Computed values

Q: What does N12 give for Cu substituting for Ag (4-fold site) in Ba2PdAg3Sb4 [P-4m2] (1 in 12)?
A: The density of states within about 0.4 eV of the Fermi level is 0.425 states/eV per atom.

Task: estimate the r²SCAN+SOC result for a Hg-for-In substitution (site 1 of 2) in tetragonal Zr5AgIn4 [P4/mmm] (substituted fraction x = 1/16).
Answer: density of states within about 0.4 eV of the Fermi level 0.640 states/eV per atom